Q: What does HSE give for intermetallic HfTa₂Nb₂ (R-3m)?
A: The density of states within about 0.2 eV of the Fermi energy is 1.108 states/eV per atom.

Task: estimate the GGA-PBEsol result for C₂Hf₂NZr (P3m1).
Answer: mean atomic volume 12 Å^3/atom